crystal  symmetry  theory  remark  result
Hf2CrN  P63/mmc  r2SCAN  not the ground state  softest optical mode frequency at q = 0 (negative if unstable) 46.92 cm^-1
Rb$_2$KTcO$_4$  I-4, No. 82  r2SCAN+D3(BJ)  -  softest optical mode frequency at q = 0 (negative if unstable) 58.30 cm^-1; ε$_∞$ (isotropic average) 3.110; mean long-wavelength refractive index 1.764
Au$_2$CaSiS$_4$  Pmn2$_1$, No. 31  vdW-DF-cx  doubtful: it includes the strain energy of another functional's geometry  formation energy from the elements -0.8 eV per atom
In$_2$PdClBr$_3$  Amm2, No. 38  evGW@r2SCAN  -  calculated band gap 2.4 eV
Lu$_4$CNO$_2$  I4/mmm, No. 139  HSE06  -  DOS within ~0.2 eV of E$_F$ 0.134 states/eV per atom
MgGeAsP  I2$_1$2$_1$2$_1$, No. 24  PET-OMAD-S (machine-learned potential)  -  polycrystalline shear wave velocity 2.721 km/s; Debye temperature from elastic constants 317.4 K
Hg$_3$Zn$_4$Te$_7$  I-4m2, No. 119  HSE06  -  calculated band gap 1.1 eV
CdTl$_4$Sb$_4$S  R3m, No. 160  LAK  doubtful: it includes the strain energy of another functional's geometry  formation energy from the elements 0.0 eV per atom